First-principles data

| crystal | space group | case | functional | remark | result |
|---|---|---|---|---|---|
| hydroxylated α-Al2O3(0001), with 15.3 bridging OH per nm² | - | C atom (bonded to 2 F, and to O of the surface) of intact adsorbed CF2, coverage 0.73 per nm² | HSE06 ΔSCF on r2SCAN+rVV10 geometries | its lab check passed, but had no case like this | core-level C 1s binding energy (from the vacuum level of the adsorbate-free surface, calibrated to one measured line) 293.33 eV |
| α-cristobalite SiO$_2$(101) slab with 4.9 surface NH$_2$ sites per nm² | - | reaction N-H* + InMe3 → N-InMe2* + CH4 (first ligand exchange), 1.63 nm² supercell | RPBE//r2SCAN+rVV10 | r2SCAN+rVV10 missed its lab check on barriers; the surface is metastable, as it has a lower form | activation barrier (from the adsorbed state) 1.41 eV; transition-state energy (relative to the separated reactants) 1.20 eV; reverse barrier (from the adsorbed products) 1.46 eV |
| wurtzite GaN with 33.3% Sc on the cation sublattice | - | (0001) film, +3% biaxial strain, Ga$_{32}$Sc$_{16}$N$_{48}$ SQS cell, homogeneous polarization switching via the h-BN-like structure | DFT (PBEsol) | the same calculation in r2SCAN+rVV10 missed its lab check; real films switch at far lower fields | intrinsic coercive field from the path's steepest slope (forward) 14.9 MV/cm; intrinsic coercive field from the path's steepest slope (backward) 14.8 MV/cm |
| trivalent Si center back-bonded to two Si atoms and one O atom near the interface of Si(001)/SiO$_2$/HfO$_2$ | - | 0.6 Å into the Si from interface 1, the upper (001) face of Si against SiO2, total charge 0, reaction: Si-Cl + H2O → Si-OH + HCl | r2SCAN+rVV10 | one path at one site in one model; the bonds that change differ from those named; not checked against measurements | energy of the initial state relative to the neutral passivated site alone and H2O in the gas 1.45 eV; energy of the transition state relative to the neutral passivated site alone and H2O in the gas 1.95 eV; energy of the final state relative to the neutral passivated site alone and H2O in the gas -1.20 eV |
| amorphous InGaZnO4 of low density (5.53 g/cm³) | - | O atom (neighbours Ga at 1.82 Å (which has 4 O), Zn at 1.98 Å (5 O), In at 2.14 Å (4 O); 2.4 Å from the defect) at an O vacancy (charge 0; the missing O was bonded to 1 In and 2 Ga; nearest metals Ga at 1.6 Å, In at 1.7 Å, Ga at 2.5 Å, Zn at 3.0 Å and Ga at 3.5 Å) | r2SCAN meta-GGA | such values missed their lab check; a learned potential made the glass | quadrupole coupling C_Q of ¹⁷O 5.30 MHz; field-gradient asymmetry η 0.33 |
| otherwise Br-covered Si(001)-2×1 | - | reaction SiHCl3(g) → SiHCl2* + Cl* (dissociative adsorption) at the two atoms of one dimer (bare Si and bare Si), 2.36 nm² cell | RPBE//r2SCAN+rVV10 | not checked against measurements | adsorption energy before reaction (negative if bound) 0.37 eV; reaction energy (from the separated reactants to the product) -0.61 eV |
| Br$_2$ on the hydroxylated ($\bar{1}$11) facet of monoclinic-phase HfO$_2$ bearing both terminal (2.3 nm⁻²) and bridging (2.3 nm⁻²) OH | - | 0.76 intact molecules per nm² | ωB97M-V//r2SCAN+rVV10 | not checked against measurements | adsorption energy (negative if bound) -0.71 eV |
| ZrCp(NMe2)3 adsorbed on AlN(0001), with NH2 on three in four of the top Al atoms and NH3 on the rest | - | 1.00 intact molecules per nm² | HSE06-D3//r2SCAN+rVV10 | not checked against measurements; the slab has an unscreened polarization field | adsorption energy (negative if bound) -0.84 eV |
| AlCl$_2$(ads) → AlCl(ads) + Cl(ads) on the Ru(0001) surface | - | - | RPBE//rev-vdW-DF2 | - | activation barrier from the adsorbed reactant 0.09 eV |
| dissociation of adsorbed AlClI$_2$ into AlClI* and I* on Al-terminated Al$_3$Ta(110) | - | - | r2SCAN+rVV10//rev-vdW-DF2 | the same calculation in rev-vdW-DF2 missed its lab check | activation barrier from the adsorbed reactant 0.44 eV; energy of the transition state relative to the gas-phase reactant -2.24 eV |
| rutile-phase TiO$_2$ containing 1 Gd in place of Ti and 1 F in place of O per 8 formula units | - | most stable configuration found, fully relaxed cell, P1 symmetry, parent rutile axes a ≤ b, monodomain response at 0 K and fixed strain | r2SCAN+rVV10 with PBEsol's Born charges and ε∞ | this method missed its lab check; the cell is polar, so this may be a frozen ferroelectric's response; undoped rutile TiO2 comes out much too soft | mean static permittivity 63.0; static permittivity along a 55.9; static permittivity along b 67.9; static permittivity along c 65.2 |
| porous OSG low-k dielectric (SiCOH) with Si:CH3 = 3:2 (represented by Si$_{27}$C$_{18}$O$_{45}$H$_{54}$) | - | one NH3 molecule, energetically preferred site in one glass model, centered 2.77 Å from the nearest atom of the unperturbed network, closest approach H–O at 2.31 Å | r2SCAN on r2SCAN+rVV10 geometries | not checked against measurements; the glass is a bond-switching model | solution energy (from the free gas, negative if bound) -0.29 eV |
| Si in place of one Ir atom 0.6 Å below the Si-terminated IrSi(011) surface | - | axes b < a < c, Si relaxes off the site | rev-vdW-DF2 | this method missed its lab check on pure metals; metastable, as the impurity lies lower away from the site; reference state: a whole plane shifted sideways, so it may depend on the slab's size | segregation energy (from the like site 3.5 Å deep, negative if this site is favored) -0.66 eV |
| In-Ga-O in the amorphous phase (In:Ga at. ratio 1:5) | - | Ga atom (with a share of the trapped electrons; neighbours O at 1.85, 1.86 and 1.87 Å; nearest metal In at 2.48 Å; 4.38 Å from the defect) at interstitial H (charge -1; as a hydroxyl; nearest metals Ga at 2.3 Å, Ga at 2.4 Å, In at 2.6 Å, Ga at 2.8 Å and Ga at 3.0 Å) | r2SCAN ΔSCF | not checked against measurements; a learned potential made the glass; metals trap two of the electrons, and in HSE06 such forms are almost never as stable as charge +1; without the cell's charged background, about 0.2 eV higher per unit of positive charge | core-level Ga 2p binding-energy shift (relative to its element's mean in the defect-free film) -0.64 eV |
| the aqueous cleavage of the Si-C bond of Si(OH)3-CH2SiH3 (a cluster model of SiC or SiCO) by water | - | 1 further explicit water, in pure water, direct path with no adduct | B3LYP-D4/C-PCM | this method missed its lab check | Gibbs energy rise at 25 °C (between the two points that set ωB97M-V's barrier) 213.2 kJ/mol |
| Na$_3$AgIn$_2$ | No. 227 | r2SCAN-relaxed structure | HSE06 hybrid DFT | - | ballistic conductance per area (across the (001) plane) 0.214 ×10¹⁵ S/m²; ballistic conductance per area (across the (110) plane) 0.218 ×10¹⁵ S/m²; ballistic conductance per area (across the (111) plane) 0.212 ×10¹⁵ S/m² |
| an N dangling bond (backed by two Si) near the interface of Si3N4 on the polar faces of Al0.25Ga0.75N | - | 3.3 Å into the amorphous Si3N4 from interface 2, the N face, (000-1), of Al0.25Ga0.75N against Si3N4, total charge 0, reaction: N• + H2 → N-H + H | r2SCAN + harmonic transition-state theory | one path at one site in one model; the released atom ends up bonded, not free; more than one step, with one saddle converged; the reactants have a lower arrangement; only H's modes are counted; no tunnelling; not checked against measurements | kinetic isotope effect on the forward rate, hydrogen over deuterium (at 125 °C) 3.7; kinetic isotope effect on the forward rate, hydrogen over deuterium (at 400 °C) 2.5 |
| Si0.5Ge0.5(100)-(2×1), with one F on each dimer atom | - | etch step F2(g) → F (on a further Ge) + F (on its neighbour Ge and a further Ge), with the surface's Ge-Ge parted (the first reaction of F2 near the Si-Ge back bond of (*Ge)(*Si)SiF2; once the site has reacted with 1 F2), at a site where one Si atom starts bonded to F at 1.59, F at 1.59, Si at 2.34, Ge at 2.38 Å, 1.22 nm² cell | HSE06-D3(BJ)//r2SCAN+rVV10 | r2SCAN+rVV10 missed its lab check on barriers; another bond may react more easily; one random arrangement of the alloy; the saddle may be that of another motion | activation barrier (from the adsorbed state) 0.07 eV; transition-state energy (relative to the separated reactants) 0.04 eV; reverse barrier 4.38 eV; overall barrier (largest rise from any state to a later one) 0.07 eV |
| molybdenum (Mo) | No. 229 | freestanding 2.9-nm-thick (110)-oriented thin film, slab of 13 atomic layers, ordered N adlayer (7.1 atoms/nm²) on the top surface | PBEsol on rescaled r2SCAN geometries | this method missed its lab check on elements' work functions | work function (mean of the top and bottom faces) 5.10 eV |
| 4H-silicon carbide | No. 186 | F incorporated on the C sublattice, k-type C site, M = 0 μB (q = +3), M = 1 μB (q = +2), metastable structure at q = +3 | r2SCAN meta-GGA | one charge is never the lowest (negative U); this method missed its lab check | transition level above valence band (+3/+2) 0.74 eV; transition level below conduction band (+3/+2) 1.87 eV |
| gas-phase reaction InI3 + HF → InFI2 + HI | - | - | CCSD(T)//PBE0-D3(BJ) | not checked against measurements | reaction enthalpy at 298 K 88.7 kJ/mol |
| bare Cu(111) vs. a-HfO$_2$ (6.7 OH/nm²) | - | initial uptake of tetrakis(tert-butoxo)hafnium after the inhibitor butylphosphonic acid (100 Pa; a layer with a one-molecule gap in each cell wherever it stays), precursor supplied at 10 Pa | transition-state theory on r2SCAN+rVV10 (no better than guessing on published processes) | this method missed its lab check on sticking probabilities; first steps on ideal surfaces, not a film's selectivity; one patch of a glass that a learned potential made; the limits are for a further step that takes 1 s or no time; this approach missed its lab check on selectivity; uptake on Cu(111) is rough; uptake on HfO2 is rough | lower limit of log10 of the uptake rate on Cu(111) over that on HfO2 (150 °C) -34.2; lower limit of log10 of the uptake rate on Cu(111) over that on HfO2 (250 °C) -27.5; lower limit of log10 of the uptake rate on Cu(111) over that on HfO2 (350 °C) -23.0; upper limit of log10 of the uptake rate on Cu(111) over that on HfO2 (150 °C) -28.9; upper limit of log10 of the uptake rate on Cu(111) over that on HfO2 (250 °C) -23.0; upper limit of log10 of the uptake rate on Cu(111) over that on HfO2 (350 °C) -19.1 |
| amorphous Si3N4 with 4.3 NH2 and 4.3 NH per nm² | - | N atom (in C6H18HfN3; bonded to 2 C and Hf; N-C 1.45 Å, N-Hf 2.02 Å) of the adsorbed product of the step N-H* + Hf(NMe2)4 → N-Hf(NMe2)3* + HNMe2, coverage 0.86 per nm² | r2SCAN ΔSCF on r2SCAN+rVV10 geometries | its lab check passed, but had no case like this; one small patch, and a learned potential made the glass; the surface is metastable, as it has a lower form; the product may have lower forms | core-level N 1s binding energy (from the vacuum level of the adsorbate-free surface, calibrated to one measured line) 402.21 eV; core-level N 1s binding-energy shift (relative to the substrate's own line) 1.19 eV; initial-state part of the N 1s shift (relative to the substrate's own line) 1.01 eV; final-state (screening) part of the N 1s shift (relative to the substrate's own line) 0.18 eV |
| gaseous Si(vinyl)Cl3 | - | name: trichloro(vinyl)silane | r2SCAN-D4//ωB97X-D3(BJ) | not checked against measurements | vertical ionization energy 10.31 eV; adiabatic ionization energy 9.84 eV; adiabatic electron affinity 0.53 eV; anion vertical detachment energy 2.55 eV |
| clean W(110) | - | one impact of a neutral 50 eV Ar atom, incident along the normal, on a line that passes 0.87 Å from W at the top and 0.84 Å from W 2.1 Å below the top, slab at 0 K, at the moment of the greatest force on the projectile | r2SCAN meta-GGA | not checked against measurements; one trajectory, not a mean | potential energy (relative to the slab at rest and the projectile far away) 29.31 eV |
| reactant-side complex on the gas-phase abstraction pathway from Zn(C$_2$H$_5$)$_2$ + H to Zn(CH$_3$CH)(C$_2$H$_5$) + H$_2$ | - | spin multiplicity 2 | ωB97M-V//ωB97X-D3(BJ) | not checked against measurements | enthalpy at 298 K relative to the separated reactants -70.1 kJ/mol |
| W/Ti/W structure with (110)-oriented bcc W on both sides of 2 monolayers of (0001)-oriented hcp Ti | - | bottom-up, matched 15:14:15 in-plane cells, ≤ 1.3% lattice strain, aligned close-packed directions | r2SCAN meta-GGA | an idealized interface; a layer is distorted or partly rebuilt | interlayer spacing (between the Ti and the upper W) 2.26 Å; shortest Ti-W distance (between the Ti and the upper W) 2.66 Å |
| the aqueous cleavage of the Si-N bond of Si(NH2)3-N(SiH3)2 (a cluster model of silicon nitride) by HF with H3O⁺ | - | 3 further explicit waters, etchant at 1 mol/L, its parts already together, associative path | PBE0-D3(BJ)/SMD//B3LYP-D4 | this method missed its lab check; in ωB97M-V/SMD it lies below a neighboring minimum, so is no barrier from that side | Gibbs energy of the second transition state relative to the separated reactants (2 H transfers, 25 °C) -42.6 kJ/mol; Gibbs energy of the third transition state relative to the separated reactants (H transfer, 25 °C) -91.2 kJ/mol |
| bare (101) surface of anatase TiO$_2$ | - | Mo atom (in Cl3MoO; bonded to O and 3 Cl, and to O of the surface) of reacted MoOCl4 (split into Cl3MoO (on O and Ti) and Cl (on Ti)), coverage 0.86 × 10¹⁴ cm⁻² | PBEsol ΔSCF on r2SCAN+rVV10 geometries | its lab check passed, but had no case like this; its calibration, in a metal, may not carry over; other products may be lower; less sure, as electrons probably drifted into a level that the hole pulls down; functionals disagree widely; less sure for a transition metal in a compound | core-level Mo 3d5/2 binding energy (from the vacuum level of the adsorbate-free surface, calibrated to one measured line) 237.70 eV |
| Ga-Zn-O in the amorphous phase (Ga:Zn at. ratio 5:1) | - | O atom (bonded to 3 Ga at 1.83 to 1.97 Å), pristine, quenched model 1 | LAK on r2SCAN geometries | such values missed their lab check; a learned potential made the glass | quadrupole coupling C_Q of ¹⁷O 3.13 MHz |
| the gas-phase ligand exchange MoO2Cl2 + SiH2I2 → MoO2ClI + SiH2ClI | - | - | r2SCAN-D4//ωB97X-D3(BJ) | not checked against measurements | activation enthalpy at 298 K (from separated reactants, singlet path) 92.0 kJ/mol |
| reaction Ti(N(CH3)2)Cl* → Ti(N(CH3)2)* + Cl* on Si-terminated C54-TiSi2(111) | - | - | harmonic transition-state theory on optB88-vdW//rev-vdW-DF2 | the same calculation in rev-vdW-DF2 missed its lab check on barriers | log10 of the forward rate constant in s⁻¹ (200 °C) 5.3; log10 of the forward rate constant in s⁻¹ (300 °C) 6.8; log10 of the forward rate constant in s⁻¹ (400 °C) 7.8; log10 of the backward rate constant in s⁻¹ (300 °C, per site at unit coverages) 11.5 |